Simulation summary

formula & symmetry & method & remark & maximum zone-center phonon frequency (no LO-TO splitting) [cm⁻¹] \\
\hline
HfAuIn & I4/mmm, tetragonal & PBEsol & without LO-TO splitting & 188 \\
Hf2Pt2AlSb & I-42d, tetragonal & PBEsol & without LO-TO splitting & 301 \\
Hf2ZrTiN2 & Amm2, orthorhombic & MACE-MPA-0 (machine-learned potential) & without LO-TO splitting & 505 \\
Au4Ag7Sb & C2/m, monoclinic & PET-OMAD-S (machine-learned potential) & without LO-TO splitting & 155 \\
Fe2Pt2Pd5 & C2/m & PBEsol & without LO-TO splitting & 226 \\
CoMoAs2 & P6_3/mmc, hexagonal & PBEsol & without LO-TO splitting & 283 \\
Ca3Ni7Si2 & R-3m, rhombohedral & r²SCAN & without LO-TO splitting & 425 \\
Hf2CuGa2 & P4/mbm, tetragonal & PET-OMAD-S (machine-learned potential) & without LO-TO splitting & 253 \\